Calculated properties

Ge4S3SeSn4Te4 in Pm, No. 6; HSE06 (remark: doubtful: it includes the strain energy of another functional's geometry); energy relative to the composition-weighted average of GeSnSTe and GeSnSeTe in their R3m forms: -0.315 meV atom⁻¹